Simulation summary

Sr3GeH2 in #63; r²SCAN; energy of formation -0.61 eV per atom
Lu4Sb3Se in Pmm2; AM05 (remark: doubtful: it includes the strain energy of another functional's geometry); energy of formation -1.12 eV per atom
GeWS2Se2 in #12; r2SCAN+rVV10; energy of formation -0.38 eV per atom
P8Se11O in #1; r2SCAN+D3(BJ); energy of formation -0.18 eV per atom
Sn4GaS8 in F-43m; LAK (remark: doubtful: it includes the strain energy of another functional's geometry); energy of formation -0.43 eV per atom
niobium vanadium boride NbVB6 in #8; HSE; energy of formation -0.49 eV per atom
C3H5P3O8 in #36; SevenNet-l3i5+D3(BJ) (machine-learned potential); energy of formation -1.06 eV per atom
Ba2TaGeO6 in P4/mmm; GGA-PBEsol; energy of formation -2.67 eV per atom
Cd3S2Te in #71; r2SCAN-L; energy of formation -0.56 eV per atom
titanium ruthenium platinum silicide TiRuPt2Si5 in #156; DFT-LDA (remark: doubtful: it includes the strain energy of another functional's geometry); energy of formation -0.57 eV per atom
Ba2Pt2Au2BiAsP2 in #99; SOGGA11; energy of formation -0.75 eV per atom
Nb2MoCo6Al3 intermetallic in #123; MACE-MPA-0 (machine-learned potential); energy of formation -0.34 eV per atom
Co5Ga3 in Cmmm; BLYP (remark: doubtful: it includes the strain energy of another functional's geometry); energy of formation 0.03 eV per atom
lutetium scandium rhodium oxide Lu4Sc2RhO12 in #1; vdW-DF-C09 (remark: doubtful: it includes the strain energy of another functional's geometry); energy of formation -3.19 eV per atom
Mo4SiC2P in #187; GGA-PBEsol; energy of formation -0.24 eV per atom
HfRu2Cu intermetallic in #123; LAK; energy of formation -0.24 eV per atom